First-principles data

formula; case; theory; remark; result
Ru(acac) adsorbed on Al/Ru-terminated RuAl(110); acac: acetylacetonate; rev-vdW-DF2; this method missed its lab check; E_form using solid Ru and CH4, H2O and H2 gases as references 4.94 eV
wurtzite CdS (P6₃mc) in which 2.78% of the S sites hold Br, a dopant density of 5.5×10²⁰ cm⁻³; ordered doping with neutral centers, lattice parameters constrained to undoped r2SCAN+rVV10 values, excluding spin-orbit coupling; r²SCAN; the same calculation in HSE06 missed its lab check; "calculated band gap change of the undoped host at the same electron concentration in a jellium background -0.016 eV; optical gap widening in a charged cell of the undoped host with as many extra electrons and a uniform positive background 1.077 eV; conductivity effective mass of the undoped host with an equal electron concentration in jellium 0.375 m0; unscreened Drude plasma energy with the dopants replaced by jellium at the same free-electron density 1.43 eV"
amorphous SiO2 with 4.1 OH/nm²; "band of the Si-O stretch of OH bonded to Si (the lower in wavenumber of 2 such; one mode per cell) at the reacting site before the step O-H* + O-SiCl3* → (O)2SiCl2* + HCl (earlier: SiCl4 binds at O-H and loses Cl as HCl), 1.5 nm² supercell"; PBEsol; "not checked against measurements; one small patch, and a learned potential made the glass; rough, from few k-points"; IIR per cell (in-plane, x + y) 420 km/mol
Ga-Zn-O in the amorphous phase (Ga:Zn at. ratio 5:1); "H atom (neighbours Ga at 1.57 Å (which has 4 O); nearest O at 2.45 and 2.49 Å) at an O vacancy with one H 2.9 Å away (charge 0; as H on metal; the missing O was bonded to 3 Ga; the metals nearest to the vacant site are Ga at 1.7 Å, Ga at 1.8 Å, Ga at 2.2 Å, Ga at 3.4 Å and Ga at 3.4 Å)"; HSE06 on r2SCAN geometries; "a learned potential made the glass; this form is never the stable one in HSE06"; s-projected atomic spin population (PAW sphere) 0.003 electrons